ωB97X-D3(BJ) predicts that gaseous MoFCl4⁻ (triplet, anion of: tetrachlorofluoromolybdenum) has a maximum Cl–Mo–F valence angle of 121 deg.